Computed values

At the DFT-LDA level, CaAu2GeS4 in I222 (remark: doubtful: it relaxed to a cell whose proportions differ from the given one's by over 8%) shows a formation energy of -0.75 eV per atom. According to r2SCAN+rVV10, Hf3RuN4 in Cmmm has a formation energy of -1.46 eV per atom.